With PBEsol+DMFT, we obtain for PdMn2Cr (Fm-3m, No. 225) (on the lattice of CrMn2Ni) a largest paramagnetic-state d-shell local moment at long times of 3.351 μB and a largest instantaneous d-shell moment m_inst of 3.557 μB.
Calculations on rubidium lead trichloride (R-3, No. 148) with G0W0+BSE yield a lowest direct exciton binding energy of 1.231 eV and a refractive index at 589 nm including excitonic effects of 1.834.
Calculations on Sb2O2Se (Immm, No. 71) (at 0.5 GPa) with DFT (r2SCAN) yield a computed VBM–CBM gap of 0.0 eV.
With DFT (LDA), we obtain for CoPt (P-3m1) (+0.5% biaxial strain in the (0001) plane) (remark: doubtful) a magnetocrystalline anisotropy energy (MAE, easy axis positive) of 0.029 meV per atom and a magnetocrystalline anisotropy constant K (K > 0 for an easy axis) of 0.359 MJ/m³. Measurements on unstrained CoPt (L10, P4/mmm) find a magnetic anisotropy constant of 5 MJ/m³ (approximate value).
Calculations on BiAs2SbSe2Te4 (Pm, No. 6) with DFT (r2SCAN) yield a computed VBM–CBM gap of 0.4 eV.
With DFT (LDA), we obtain for NiAs-type niobium(II) sulfide (+3% uniaxial strain along [1-100], other dimensions held) a computed VBM–CBM gap of 0.0 eV.
Calculations on Hg2Cd3Se4Te (R3m, No. 160) with hybrid DFT (HSE06) yield a computed VBM–CBM gap of 0.3 eV.
Calculations on cubic CsHgCl3 (Pm-3m) with MACE-MPA-0 (machine-learned potential) (remark: without LO-TO splitting) yield a maximum zone-center phonon frequency (no LO-TO splitting) of 187 1/cm.
Calculations on Al3Fe4Mn (P4/mmm, No. 123) (+2% uniaxial strain along [001]) with HISS (remark: doubtful: it relaxed to a cell whose proportions differ from the given one's by over 8%) yield a mean atomic volume of 14 Å³/atom.
Calculations on Pb4SSe2Te (Cmmm, No. 65) with PET-OMAD-S (machine-learned potential) yield an E − E(P2/m ordering) of -13.55 meV per atom.
With PET-MAD-S 1.6+D3(BJ) (machine-learned potential), we obtain for La2S2HF (P-6m2, No. 187) a bulk modulus B_0 of 83 GPa.
With PET-OMat-S (machine-learned potential), we obtain for InZn2La (Cmcm, No. 63) a formation energy of -0.4 eV atom⁻¹.